Computed values

Formula, Space group, Theory, Remark, B/G, Compressional wave velocity [km/s], Transverse speed of sound [km/s], Average speed of sound [km/s], Debye temperature TD [K], Minimum lattice contribution to the thermal conductivity [W/m-K]
intermetallic Y₂NiPtAl₄, #38, r²SCAN, "metallic, and in good metals electrons carry most of the heat", 1.63, 5.49, 3.19, 3.54, 399, 0.95
Dy2CuGe4O12, P-1, r²SCAN, -, 2.33, 5.29, 2.77, 3.09, 390, 1.1